compound & symmetry & method & Ca-site bond distance averaged over the first neighbor shell [Å] \\
\hline
monoclinic Ca$_2$TeSeO$_6$ & Pm, monoclinic & PBEsol & 2.588 \\
monoclinic Ca$_3$Pb$_3$Nb$_4$S$_{16}$ & C2/m, monoclinic & PBEsol & 3.262 \\